Calculated properties

As2Se3 (C2/m), Ca on As's site, on the 4i site with 6 Se neighbours at a mean 2.68 Å | DD-RSH-CAM (remark: a further charge may be stable; this method missed its lab check) | highest stable charge state: 0.00 e | q_min (lowest stable charge state): -1 e
AlAs8Ga7 (F-43m), Ba at the Ga position (BaGa), ordered-alloy host, Wyckoff position 24g, coordinated by 4 As atoms (mean bond length 2.46 Å) | r2SCAN | Q_Bader(Ba), q = +1: 1.28 e | Q_Bader(Ba), q = 0: 1.28 e | Q_Bader(Ba), q = -1: 1.28 e
monoclinic HfO2 (P21/c), In on Hf's site next to Sn on Hf's site, charge 0, spin 1/2, about C1 symmetry, nucleus: In with 7 O at 2.10 to 2.38 Å, part of the defect, 2.22 Å from the atom with the most spin | PBEsol on HSE06 geometries (remark: a lower, rearranged state exists) | e²Qq/h of ¹¹⁵In: 90.3 MHz | site spin magnetisation (Voronoi-cell integration): -0.004 electrons
surface obtained by adding 7.9 Cl atoms per nm² to bare Cu(100), recoil ejection of Cu from the surface, out-of-plane outward kick to Cu, surface bonds 8 Cu-Cu and 2 Cu-Cl, 1.66 Å below the highest atom, 1.01 nm² cell, T 0 K | r2SCAN+rVV10 on r2SCAN geometries (remark: the same calculation in r2SCAN missed its lab check on differences between elements' cohesive energies) | unrelaxed removal energy of neutral Cu (all atoms fixed): 4.55 eV
InP (F-43m) with Mn on 3.12% of the In sites (6.1×10²⁰ cm⁻³), periodic array of neutral dopants, at the undoped r2SCAN+rVV10 lattice, site symmetry -43m, no spin-orbit coupling | r2SCAN (remark: not checked against measurements) | E_V − E_F (undoped host with the same number of holes in jellium): 0.175 eV
ScPtGa (Pnma), averaged over orientations, single crystal with fully diffuse surfaces | r2SCAN + a Boltzmann size-effect model (remark: not checked against measurements; its bulk resistivity comes from a calculation that missed its lab check) | 295 K resistivity of a 5 nm-thick film: 46.5 μΩ-cm | 295 K resistivity of a 10 nm-thick film: 38.3 μΩ-cm | 295 K resistivity of a 20 nm-thick film: 34.1 μΩ-cm | 295 K resistivity of a 50 nm-thick film: 31.7 μΩ-cm
a single S adatom on Rh(100) | transition-state theory on RPBE with r2SCAN+rVV10's prefactor (remark: the same calculation in r2SCAN+rVV10 missed its lab check on barriers) | Γ_hop per path in the easiest direction at 25 °C: 3.6e-05 s⁻¹ | Γ_hop per path in the easiest direction at 100 °C: 0.098 s⁻¹ | Γ_hop per path in the easiest direction at 250 °C: 820 s⁻¹ | Γ_hop per path in the easiest direction at 400 °C: 120000 s⁻¹
α-cristobalite SiO2(101) slab with single (Q3) silanols at a coverage of 4.9 nm⁻², adsorbed product of the step O-SbCl2* + Te(SiMe3)2 → O-SbCl(Te(SiMe3))* + SiMe3Cl (earlier: SbCl3 binds at O-H and loses Cl as HCl), at a coverage of 0.61/nm² | r2SCAN on r2SCAN+rVV10 geometries (remark: the product may have lower forms) | adsorbate-induced vacuum level shift relative to the adsorbate-free surface: -0.10 eV
IrSi (Pnma), Na on Ir's site, rich limits set by the pure elements or spontaneous vacancies, ignoring other compounds | r2SCAN (remark: not checked against measurements) | solution energy of Na under Ir-rich conditions, relative to bulk Na: 2.32 eV | solution energy of Na under Si-rich conditions, relative to bulk Na: 0.85 eV
dissociation of adsorbed CH3CH2OH into adsorbed CH3CHOH and H on PF3-precovered Ir(111) (2.9 PF3 per nm²), 1.03 nm² surface supercell | harmonic transition-state theory on optB88-vdW//rev-vdW-DF2 (remark: the same calculation in rev-vdW-DF2 missed its lab check on clean surfaces' barriers) | base-10 logarithm of the forward reaction rate constant in s⁻¹ at 200 °C: 6.4 | base-10 logarithm of the forward reaction rate constant in s⁻¹ at 300 °C: 7.6 | base-10 logarithm of the forward reaction rate constant in s⁻¹ at 400 °C: 8.4 | log10 of the backward rate constant in site⁻¹ s⁻¹ at 300 °C and unit coverages: 5.7
adsorbed Ru(CO)3 on Al/Ru-terminated RuAl(110) | optB88-vdW//rev-vdW-DF2 (remark: the same calculation in rev-vdW-DF2 missed its lab check) | formation energy taking Ru(s), CH4(g), H2O(g) and H2(g) as the reference states: 3.27 eV
one Y atom on free-standing graphene with a six-atom hole (one ring) whose 6 rim atoms each carry one F | rev-vdW-DF2 on r2SCAN+rVV10 geometries (remark: the same calculation in r2SCAN+rVV10 missed its lab check) | energy of the transition state for crossing the sheet, with the free atom as zero: -2.02 eV | energy difference between the penetration transition state and an adatom on the pristine sheet, positive if the transition state is higher: -0.32 eV
the aqueous conversion of [Al(C2H4NO2)3] (octahedral, singlet, ligand bound by 3 amine N and 3 carboxyl O) to [Al(C2H4NO2)2(C2H5NO2)(OH)] (octahedral, singlet, ligand bound by 2 amine N and 3 carboxyl O, protonated at amine N), balanced by liquid water; ligand, in any protonation state: glycinate | PBE0-D3(BJ)/SMD//B3LYP-D4 with no outer waters (remark: not checked against measurements) | ΔG⦵ at 25 °C: 26.6 kJ mol⁻¹
gaseous Ga(NH2)(NHtBu)2, name: amidobis(tert-butylamido)gallium | binary-encounter-Bethe (BEB) theory on G0W0 levels//ωB97X-D3(BJ) (remark: not checked against measurements) | Maxwellian-averaged ionization rate coefficient at an electron temperature of 2 eV: 9.6e-16 m³/s | Maxwellian-averaged ionization rate coefficient at an electron temperature of 3 eV: 7.2e-15 m³/s | Maxwellian-averaged ionization rate coefficient at an electron temperature of 5 eV: 4.6e-14 m³/s | Maxwellian-averaged ionization rate coefficient at an electron temperature of 10 eV: 2.4e-13 m³/s
a bilayer of WSSe (S-W-Se from the bottom) on WSSe (Se-W-S from the bottom) midway between AbA BcB and AbA CaC stacking, at -2% biaxial strain, sites lettered from the bottom, anions in capitals | r2SCAN+rVV10 (remark: not checked against measurements) | relative energy with respect to AbA BcB stacking: 13.99 meV per unit cell | d_int (distance between the layers' facing atomic planes): 3.222 angstrom
(110)-oriented silicon in which every top surface atom carries one H atom, etch step (*Si)(*SiH)2Si• + CF4(g) → (*Si)(*SiH)2SiF + CF3(g) (the dangling bond taking F from CF4), 1.25 nm² supercell | r2SCAN+rVV10 (remark: not checked against measurements) | pre-reaction adsorption energy (negative = favorable): -0.14 eV | energy of reaction for infinitely separated reactants and products: -0.29 eV | energy of reaction from infinitely separated reactants to surface-bound products prior to desorption: -0.47 eV | desorption energy E_des of the volatile product: 0.19 eV